formula & space group & functional & result \\
\hline
B₅C₂ & No. 14 & r2SCAN & shear modulus 251 GPa; Young's modulus 573 GPa \\
V₂Mn & No. 139 & r2SCAN & shear modulus 100 GPa; Young's modulus 214 GPa \\
ZnNiFe4O8 & F-43m & r2SCAN+U & volume 10.8 Å³/atom \\
Cs₇(CN)Br₆ & No. 1 & diffusion Monte Carlo on cohesion (with LDA's fixed nodes) & cohesive energy by diffusion Monte Carlo 3.46 eV per atom \\